Computed values

* ZnAg2CaF8(010) (space group C2/m, no. 12), slab thickness = 6.9 Å: HSE06 hybrid DFT electron affinity (EA) 8.40 eV
* GaNiSc2 (space group P4/mmm, no. 123), neutral antisite nickel on the gallium sublattice (Ni(Ga)), simulation box of 32 atoms: r2SCAN meta-GGA average outward displacement of the defect's nearest neighbors -0.031 Å, largest host-atom relaxation distance 0.066 Å